Simulation summary

According to r²SCAN+U, CrFeNiO4 spinel (P4122) has a number of electrons in occupied 2p states per O atom of 5.1 and an oxygen 2p band centre (filled states only, valence band top at zero) of -3.57 eV.
At the r2SCAN level, Pt5MnNb4 (P4/mmm) shows an E_form of -0.72 eV/atom.
At the r2SCAN level, GaAu6Cu5 (P2/m) shows a shear modulus of 25.9 GPa, an E of 73.5 GPa, a Poisson's ratio of 0.42, a density of 14.7 g/cm3, a bulk modulus B of 152 GPa and a universal anisotropy of 5.3.
According to r2SCAN, Ca3Sr5Si4 (Pm) has a pressure coefficient of the band gap dE_g/dP of -31.5 meV/GPa, a computed volume deformation potential of the band gap aV of 1.11 eV, a computed hydrostatic deformation potential of the lowest direct gap (dE/d ln V) of 1.11 eV and a bulk modulus B of 35.3 GPa.
According to r2SCAN, In3RuMgLa (Pmma) has a mean interband ε″ (800–2500 nm) of 23.
At the r2SCAN level, ZnCu2Ti2 (I4/mmm) shows an ε2^inter(0.5 eV) of 19, an ε2^inter(0.75 eV) of 20, an ε2^inter(1 eV) of 41, an ε2^inter(1.25 eV) of 45, an ε2^inter(1.5 eV) of 33 and an ε2^inter(2 eV) of 26.
According to r²SCAN+rVV10, Mg2Ba3P4 (C2/m) (remark: metallic, and in good metals electrons carry most of the heat) has a B/G of 1.54, a longitudinal sound velocity vL of 4.79 km s⁻¹, a transverse acoustic velocity of 2.83 km s⁻¹, a mean sound velocity vm of 3.13 km s⁻¹, a Debye temperature of 310 K and a minimal lattice thermal conductivity (k_min) of 0.64 W/mK.
At the r2SCAN level, PdPtSb2 (P-3m1) shows an ωp of 6.29 eV, an rms Fermi velocity ⟨v_F²⟩^(1/2) of 8.19 ×10⁵ m/s, a product of resistivity and mean free path of 11.0 ×10⁻¹⁶ Ω m², a lowest plasma frequency ωp of 5.92 eV, an ωp,max of 6.46 eV and a ρ0λ along the best axis of 10.5 ×10⁻¹⁶ Ω m².
At the HSE06 level, Cm2Tc2O7 (Fd-3m) shows a computed direct gap Eg^dir of 2.89 eV.
At the r2SCAN level, W2CoIr9 (P4/mmm) shows an average QTAIM charge of W of 1.38 e, an average QTAIM charge of Co of 0.64 e and an average QTAIM charge of Ir of -0.38 e.
According to r2SCAN, Co5TaTi4 (P4/mmm) has a net magnetic moment μ of 0.55 μ_B/atom.
At the r2SCAN level, Ba3Ga2Si3 (Cmcm) shows an average QTAIM charge of Ba of 1.14 e, an average QTAIM charge of Ga of -0.45 e and an average QTAIM charge of Si of -0.84 e.